[PBEsol ΔSCF on r²SCAN+rVV10 geometries] Ge(100)-p(2×2) (clean, buckled dimers), surface Ge atom (bonded to 3 Ge, and to Mg of the adsorbate; 0.2 Å below the adsorbate-free surface's top heavy atom; one of 2 alike) beside the adsorbed product of the step MgCp2 → Mg(C5H5)* + C5H5*, coverage 0.78 per nm² (remark: its lab check passed, but had no case like this; a 3p hole stands in for the 3d one; the product may have lower forms): Ge 3d5/2 BE (vs. E_vac of the adsorbate-free surface, one-point calibration to experiment) = 33.32 eV, ΔEB(Ge 3d5/2) relative to the substrate line = -0.51 eV
[r²SCAN on PBEsol geometries] Ta (tantalum metal) (space group Im-3m), H interstitial at the 1/2⟨111⟩ screw dislocation, Burgers vector 1/2⟨111⟩, line along ⟨111⟩, one defect per 8.5 Å of line (remark: this method missed its lab check; only the best place tried, as it's hardly bound or is repelled): segregation energy to the dislocation, sign chosen so that positive means attraction = -0.02 eV